Computed values

r2SCAN+rVV10//rev-vdW-DF2 gives the cyclo-C(CH)CCCHCH(O) adsorption structure on Ir(100) (remark: the same calculation in rev-vdW-DF2 missed its lab check) a formation energy referenced to gas-phase CH₄, H₂O and H₂ of 8.00 eV.